gold cyanide (AuCN) (P6mm, no. 183) was studied in r2SCAN with independent particles and rev-vdW-DF2's gap, where absorption reaches 1 per μm (remark: by direct transitions alone, 0.38 eV above the indirect gap), where its threshold energy hν for an absorption coefficient of 1 per micron equals 1.44 eV.

Within r2SCAN+rVV10 with independent particles and HSE06's gap, where absorption reaches 1 per μm, (NH4)3Si4H8Cl3 (P2) (gap: HSE06, wavelength: 589, thickness: 500) is found to have a threshold energy hν for an absorption coefficient of 1 per micron of 3.93 eV.

Within r2SCAN+rVV10 with independent particles and HSE06's gap, where absorption reaches 1 per μm, RbBrCl₄ (C2/m, no. 12) (remark: by direct transitions alone, 0.29 eV above the indirect gap) is found to have a threshold energy hν for an absorption coefficient of 1 per micron of 3.85 eV.

Hg3Ta2O2F8 (P21/c) was studied in r2SCAN+rVV10 with independent particles and HSE06's gap, where absorption reaches 1 per μm, where its threshold energy hν for an absorption coefficient of 1 per micron equals 2.84 eV.

RhSbAs (P2₁/c, no. 14) (gap: HSE06, wavelength: 589, thickness: 500) was studied in r2SCAN with independent particles and HSE06's gap, where absorption reaches 1 per μm (remark: by direct transitions alone, 0.19 eV above the indirect gap), where its threshold energy hν for an absorption coefficient of 1 per micron equals 0.78 eV.

Within r2SCAN+rVV10 with independent particles and HSE06's gap, where absorption reaches 1 per μm, barium diselenide (BaSe₂) (C2/c, no. 15) (remark: by direct transitions alone, 0.33 eV above the indirect gap) is found to have a threshold energy hν for an absorption coefficient of 1 per micron of 1.97 eV.

LiBeAs (P4/nmm, no. 129) (gap: HSE06, wavelength: 589, thickness: 500) was studied in r2SCAN with independent particles and HSE06's gap, where absorption reaches 1 per μm (remark: by direct transitions alone, 1.20 eV above the indirect gap), where its threshold energy hν for an absorption coefficient of 1 per micron equals 2.78 eV.

Within r2SCAN with independent particles and vdW-DF-cx's gap, where absorption reaches 1 per μm, GaS (R-3m) is found to have a threshold energy hν for an absorption coefficient of 1 per micron of 2.00 eV.

diboron trisulfide (B₂S₃) (Cm, no. 8) was studied in r2SCAN with independent particles and HSE06's gap, where absorption reaches 1 per μm (remark: by direct transitions alone, 0.13 eV above the indirect gap), where its threshold energy hν for an absorption coefficient of 1 per micron equals 3.58 eV.

Within an independent-particle absorption spectrum (r2SCAN, shifted to HSE06's gap), Na₂AgAs (Cmcm, no. 63) (remark: 0.30 eV above the gap) is found to have a threshold energy hν for an absorption coefficient of 1 per micron of 1.55 eV.

Te2Se (C2) was studied in r2SCAN with independent particles and G0W0's gap, where absorption reaches 1 per μm (remark: by direct transitions alone, 0.08 eV above the indirect gap), where its threshold energy hν for an absorption coefficient of 1 per micron equals 0.91 eV.